## CdI2-type nickel dioxide
DFT-LDA results
single-crystal elastic constant C33: 70.33 GPa
single-crystal elastic constant C44: 20.44 GPa
Poisson's ratio from the Hill-averaged bulk and shear moduli: 0.265

## Nb2Co3NiSi4 (P-4m2)
DFT-LDA results
single-crystal elastic constant C33: 384.7 GPa
single-crystal elastic constant C44: 103.2 GPa
maximum local spin moment: 0.000 μ_B
Poisson's ratio from the Hill-averaged bulk and shear moduli: 0.294
vL (polycrystal): 7.221 km s⁻¹
aggregate shear-wave velocity VS: 3.900 km s⁻¹